We ran GGA-PBEsol on ZrSn2O6 (space group P-31m) (remark: without LO-TO splitting) and found that its ω_max(Γ) is 697 1/cm.
We ran PET-OMAD-S (machine-learned potential) on TaNb3Mo3Al (space group R3) and found that its Voigt–Reuss–Hill shear modulus is 75.30 GPa, its Young's modulus (Voigt–Reuss–Hill average) is 198.9 GPa, its second-order elastic constant C11 is 281.7 GPa, its second-order elastic constant C12 is 132.7 GPa, its second-order elastic constant C13 is 141.2 GPa and its second-order elastic constant C33 is 270.3 GPa.
We ran rVV10 on Hg3Sb2BrCl (space group P1) and found that its bulk modulus is 20 GPa.
When K2LiScI2Br4 (space group I4/m) (biaxially strained by -1.5% in the (110) plane) is calculated with DFT-LDA, the theoretical bandgap energy is 2.67 eV.
When ScAlN2 (space group R-3m) (-2.4% uniaxial strain parallel to [11-20]) is calculated with GGA-PBEsol, the V/N is 9.6 Å3/atom.
When NbPO5 (space group P4/nmm) (-0.8% biaxial strain in the (100) plane) is calculated with r²SCAN (remark: without LO-TO splitting), the ω_max(Γ) is 1186 1/cm.
We ran PET-MAD-S 1.6+D3(BJ) (machine-learned potential) on LiNbIrTl (space group F-43m) and found that its Voigt–Reuss–Hill shear modulus is 42.45 GPa, its Young's modulus (Voigt–Reuss–Hill average) is 117.6 GPa, its second-order elastic constant C11 is 198.0 GPa, its second-order elastic constant C12 is 156.5 GPa, its second-order elastic constant C44 is 68.23 GPa and its Hill-averaged Poisson ratio is 0.385.
We ran r²SCAN on NaAlSe2 (space group C2) and found that its heat of formation is -1.18 eV per atom.